First-principles data

formula  space group  case  theory  remark  result
(001)-(2×1) surface of Si, clean away from the reaction site  -  reaction SiHCl* → Si* + HCl(g) (elimination from an adsorbed fragment; the group's Cl leaves with one of its own H atoms) bridging neighbouring atoms of two dimers in one row (Si and Si), 2.36 nm² cell  r²SCAN+rVV10  a state with two lone dangling bonds may have a lower, spin-polarized form  zero-point correction to the reaction energy (to the separated products) -0.08 eV
gaseous CuO2⁻  -  triplet, anion of: copper dioxide  PBE0-D3(BJ)//ωB97X-D3(BJ)  the singlet is spin-contaminated, so the true gap is probably about twice this  electronic energy of the singlet relative to the triplet 0.16 eV
gaseous HfF3Cl  -  name: chlorotrifluorohafnium  binary-encounter-Bethe (BEB) theory on Hartree-Fock orbitals with an ωB97M-V threshold  not checked against measurements; Hartree-Fock's electronic state may differ from DFT's  total electron-impact ionization cross section at 200 eV 7.66 Å²; total electron-impact ionization cross section at 500 eV 4.90 Å²; total electron-impact ionization cross section at 1000 eV 3.09 Å²
tetragonal P42/nmc ZrO₂ with Ca substituting 6.25% of the cation sites and charge-compensating vacancies on 3.12% of the O sites  -  clamped to the polar phase's (001) plane at -2% biaxial strain, in its own lowest orientation, one quasi-random Zr30Ca2O62 cell  HSE06 on r²SCAN+rVV10 geometries  not checked against measurements  computed band gap (counting any defect levels) 5.60 eV
interstitial O in amorphous In-Zn oxide (In:Zn = 1:1)  -  at a site where it rests at charge 0 as a peroxide ion, with O bonded to Zn at 2.08 Å, In at 2.18 Å, and O bonded to Zn at 1.96 Å, In at 2.19 Å, Zn at 2.36 Å  HSE06 hybrid DFT  a learned potential made the glass; not checked against measurements, and a related check on crystals missed; a single hole may be bound too weakly; one site in one model  transition level below conduction band (0/-1) 0.21 eV; transition level below conduction band (-1/-2) 1.13 eV; transition level above valence band (0/-1) 1.89 eV; transition level above valence band (-1/-2) 0.97 eV
β-Si₃N₄(0001) terminated with 6.0 NH₂/nm² and 6.0 NH/nm²  -  etch step (*N)2(*NH)SiF + H2O(g) + H2O(g) → (*N)2SiF(OH)···*NH2 + H2O(g) (H2O adding across the Si-N back bond (to *NH), with a second H2O as the proton's relay), 1.50 nm² cell  transition-state theory on ωB97M-V//r²SCAN+rVV10 with a CCSD(T) cluster correction  r2SCAN+rVV10 missed its lab check on barriers; a lower path may exist  log10 of the rate constant of crossing the barrier in s⁻¹ (from the adsorbed state, 25 °C) -19.3; log10 of the rate constant of crossing the barrier in s⁻¹ (from the adsorbed state, 250 °C) -6.2; log10 of the rate constant of crossing the barrier in s⁻¹ (from the adsorbed state, 600 °C) 0.8
interstitial Pb in p-OSG (SiCOH), CH3/Si = 2/3  -  Fermi level at mid-gap  HSE06 on r²SCAN geometries  not checked against measurements; the glass is a bond-switching model; a higher charge may be more stable  most stable charge state 1 e
an O vacancy near the interface of amorphous HfO2 on amorphous InGa3Zn2O8  -  0.9 Å into the amorphous HfO2 from interface 2, at a site bonded to 2 Hf + 1 Zn  TASK  one site in one model; a metastable level in HSE06; not converged with the cell's size; the same calculation in HSE06 missed its lab check  transition level above valence band of amorphous InGa3Zn2O8 (+1/0) 2.25 eV
the reaction Rh(C2H4)2Cp(g) + 9 HCOOH(g) → Rh(s) + 18 CO(g) + 31/2 H2(g)  -  -  ωB97M(2) with measured sublimation enthalpies  the same calculation in ωB97M-V missed its lab check  reaction enthalpy at 298 K 12.88 eV
Ga in place of one Pt atom 2.3 Å below the Pt(111) surface  -  -  r²SCAN+rVV10 on rescaled rev-vdW-DF2 geometries  the same calculation in rev-vdW-DF2 missed its lab check on pure metals  substitution energy (Ga taken from gaseous GaH3 minus 3/2 H2, Pt returned to solid Pt) -3.57 eV; segregation energy (from the like site 4.6 Å deep, negative if this site is favored) -0.11 eV
cobalt disilicide  Fm3̄m  freestanding 0.61 nm thick membrane with (111) surface orientation, made, 6 atomic layers, both faces Si-terminated and cut 0.77 Å above the next Co layer, with 8.2 O atoms/nm² adsorbed in an ordered layer on the top face, 300 K, current along [10-1]  PBEsol on rescaled r²SCAN geometries  not checked against measurements  ballistic conductance per width 5.95 G₀/nm; ballistic conductance per cross-sectional area 0.752 ×10¹⁵ S/m²; ratio to the bulk's ballistic conductance per area 0.935; ratio to the bulk's conductivity (at the same constant relaxation time) 0.519; ratio to the clean film's ballistic conductance (along the same crystal direction) 0.714
CH₃CH₂NHCH₃ on Ni(111)  -  -  RPBE//rev-vdW-DF2  the same calculation in rev-vdW-DF2 missed its lab check  adsorption energy (negative if bound) -0.14 eV; formation energy (against CH4(g), NH3(g) and H2(g)) 2.76 eV
Si₃₀C₁₀O₅₅H₃₀ supercell representing OSG (SiCOH) with 1 terminal methyl per 3 Si  -  one Xe atom, at one cell's lowest site, centred 2.55 Å from the nearest atom of the undisturbed glass, closest contact Xe to H 3.04 Å  PBE0-D3(BJ) on r²SCAN+rVV10 geometries  not checked against measurements; the glass is a bond-switching model  solution energy (from the free gas, negative if bound) -0.28 eV
amorphous oxide with a metal composition of In:Ga:Zn = 4:1:1  -  O atom (bonded to 1 In, 1 Ga and 2 Zn; 2.36 Å from the defect) at an O vacancy (charge +2; the missing O was bonded to 3 In and 1 Zn; nearest metals In at 2.3 Å, In at 2.4 Å, In at 2.4 Å, Zn at 2.7 Å and Ga at 3.6 Å)  LAK on r²SCAN geometries  such values missed their lab check; a learned potential made the glass; includes a lasting rearrangement of the glass; the sign means little, as η is near 1  quadrupole coupling C_Q of ¹⁷O 3.38 MHz
CHCHCCHCH* dissociation into CHCHCCH* and CH* on Mo(110)  -  -  RPBE//rev-vdW-DF2  not checked against measurements  reaction energy (each species adsorbed separately) -0.72 eV
Ru(CH2CHCHCH2)(PhEt) adsorbed on Ru(10-11)  -  PhEt: ethylbenzene  optB88-vdW//rev-vdW-DF2  the same calculation in rev-vdW-DF2 missed its lab check  adsorption energy (negative if bound) -4.84 eV; formation energy (against Ru(s), CH4(g) and H2(g)) 8.19 eV
(302)[010] STGB in rutile SnO₂  -  -  DFT (PBEsol)  from thin grains and few k-points, so it can be tenths of an eV off; a lower structure may exist  highest occupied level relative to the bulk valence band maximum 0.02 eV; lowest empty level relative to the bulk conduction band minimum -0.01 eV
gas-phase dissociation PhOMe → OPh + CH3  -  parent molecule: anisole  r²SCAN-D4//ωB97X-D3(BJ)  not checked against measurements  bond dissociation energy at 0 K 2.41 eV
amorphous oxide with a metal composition of In:Ga:Zn = 2:1:2  -  O atom (bonded to 1 In, 1 Ga and 2 Zn at 1.82 to 2.33 Å), defect-free, quenched sample 4  LAK on r²SCAN geometries  such values missed their lab check; a learned potential made the glass  quadrupole coupling C_Q of ¹⁷O 3.28 MHz
substrate-free ZrO₂ film with a thickness of 6 cation layers, cut parallel to the (001) plane of the polar Pca21 crystal  -  polar axis c, at -1.5% biaxial strain, bare, faces named by its polarization as cut  r²SCAN+rVV10  not checked against measurements; the film left that phase as it relaxed, and what it became depends on the search  excess stress per face along the cell's 4.99 Å edge (positive if tensile) 3.66 N/m; excess stress per face perpendicular to the cell's 4.99 Å edge (positive if tensile) 12.44 N/m; magnitude of the shear excess stress per face along the cell's 4.99 Å edge 5.88 N/m
gas-phase dissociation LaH(NHMe)2 → LaH(NHMe) + NHMe  -  -  r²SCAN-D4//ωB97X-D3(BJ)  not checked against measurements  bond dissociation energy at 0 K 3.55 eV
bare Ru(0001) versus amorphous Si2N2O with 1.7 NH2, 3.4 OH and 3.4 NH per nm²  -  initial uptake of tricarbonyl(trimethylenemethane)ruthenium after the inhibitor aniline (100 Pa; a layer with a one-molecule gap in each cell wherever it stays), precursor at 10 Pa  transition-state theory on r²SCAN+rVV10 (no better than guessing on published processes)  this method missed its lab check on sticking probabilities; first steps on ideal surfaces, not a film's selectivity; one patch of a glass that a learned potential made; the limits are for a further step that takes 1 s or no time; the slab has a lower form; this approach missed its lab check on selectivity; uptake on Ru(0001) may be too high  lower limit of log10 of the uptake rate on Ru(0001) over that on Si2N2O (150 °C) 9.1; lower limit of log10 of the uptake rate on Ru(0001) over that on Si2N2O (250 °C) 8.3; lower limit of log10 of the uptake rate on Ru(0001) over that on Si2N2O (350 °C) 7.7; upper limit of log10 of the uptake rate on Ru(0001) over that on Si2N2O (150 °C) 12.5; upper limit of log10 of the uptake rate on Ru(0001) over that on Si2N2O (250 °C) 13.6; upper limit of log10 of the uptake rate on Ru(0001) over that on Si2N2O (350 °C) 12.3
Ta(C2H4)Br4 adsorbed on Al-terminated Al3Ta(110)  -  -  rev-vdW-DF2  -  net Bader charge on the adsorbate -1.94 e; work function change on adsorption (one adsorbate per 1.4 nm²) 0.93 eV; highest harmonic wavenumber of the adsorbate 3067 cm-1
Si0.5Ge0.5(100)-(2×1), with one H on each dimer atom  -  S atom (in ClOS; bonded to O and Cl) of reacted SOCl2 (split into ClOS (on Si) and Cl (on Ge)), coverage 0.82 per nm²  HSE06 ΔSCF on r²SCAN+rVV10 geometries  not checked against measurements; one random arrangement of the alloy; other products may be lower; less sure, as electrons probably drifted into a level that the hole pulls down  core-level S 2p3/2 binding-energy shift (relative to S bonded to O and 2 Cl in gaseous SOCl2) -5.18 eV